DFT results

## Sn-substituted InAlP2 (P-4m2, 3.12% of Al atoms replaced, dopant density 3.4×10²⁰ cm⁻³), ordered alloy, periodically repeated neutral dopants, lattice constants fixed at the undoped r2SCAN values, no SOC
TASK on r2SCAN geometries results
remark: not checked against measurements
computed mean position of the majority-spin Sn s level in the band gap with respect to the valence band top: 2.13 eV
computed majority-spin Sn s gap-level bottom above the VBM: 1.95 eV
computed highest energy of the majority-spin Sn s-like gap state above the top of the valence band: 2.19 eV
occupancy of the majority-spin in-gap Sn s level: 98 %
Sn character of the majority-spin Sn s level in the band gap: 30 %